Computed values

Within GGA-PBEsol, AsBi3Se2 [C2/c] (remark: without LO-TO splitting) is found to have a highest optical phonon frequency at Γ of 151 cm⁻¹.
C5Ti8 [R-3m] was studied in PBEsol+DMFT, where its max. long-lived d moment (PM state) equals 0.095 Bohr magnetons and its max. d-shell μ_inst equals 1.559 Bohr magnetons.
A neutral As vacancy in In4N2AsSb [Pmm2] (32-atom cell) was studied in OFR2, where its density of states within about 0.4 eV of the Fermi energy equals 0.183 states/eV per atom.
Substitutional N on the O site (N_O) (next to 3 Nb) in NbO5Ta [P21/m] (dopant: N, 10%) was studied in r²SCAN, where its cell length a equals 3.894 Å, its length of lattice vector b equals 3.868 Å, its c lattice constant equals 13.09 Å, its ⟨d_NN⟩ (dopant site, 3-fold coordination) equals 2.094 Å and its relative change in mean atomic volume equals 1.105 %.
Within vdW-DF-cx, the (0001) surface plane of Ba3CaSr3 [P63/m] (t_film = 6.9 Å) is found to have a density of states within about 0.2 eV of the Fermi energy of 1.277 states/eV per atom.
ClI5K2Mn [I4mm] was studied in PET-OMat-S (machine-learned potential), where its Γ-point frequency of the computational cell's topmost phonon branch equals 303.9 cm⁻¹.
Substitutional O on the N site (O_N) (next to 3 Hf and 3 Sc) in Hf3N8Sc4Ta [R-3m] (1-in-16 replacement) was studied in r²SCAN, where its density of states within about 0.4 eV of the Fermi energy equals 0.252 states/eV per atom.
The (0 0 1) surface plane of BNiTa [Cmcm] (t_film = 6.1 Å) was studied in GGA-PBEsol, where its specific surface energy equals 3.48 J/m².
Within r²SCAN, substitutional Bi on the Se site (Bi_Se) (site 3 of 5) in ordered PbSn2S0.5Se2.5 [P1] (1-in-10 replacement) is found to have a substitution energy E_sub of 1.78 eV.
CoIn2Zr6 [P-62m] was studied in r2SCAN+rVV10, where its E_form equals -0.31 eV per atom.
Within BEEF-vdW, the (1 0 0) surface plane of C6Hf2Nb3Ti [C2/m] (t_film = 4.8 Å) is found to have a workfunction of 3.85 eV.
Within HSE, the (11-20) surface plane of Pb3Se4Sn2Te [R3m] (t_film = 8.6 Å) is found to have a computed E_gap of 1.35 eV.